When an O vacancy with added 2 F near the interface of SiO2 on relaxed Si0.5Ge0.5(001) (depth in a-SiO₂ = 0.0 Å, relative to interface 1) is calculated with DFT-HSE06 (remark: one site in one model; shallow levels aren't counted), the stable charge across the gap of Si0.5Ge0.5 is 0.00 e.
When a Si dangling bond (backed by one Ge, one O and one Si) with added OH near the interface of HfO2/SiO2 on Si0.5Ge0.5(001) strained to Si (0.4-Å depth in Si₀.₅Ge₀.₅ relative to interface 4, where the lower (001) face of Si₀.₅Ge₀.₅ meets SiO₂) is calculated with DFT-HSE06 (remark: one site in one model; shallow levels aren't counted; a lower structure may be missing), the stable charge across the gap of Si0.5Ge0.5 is 0.00 e.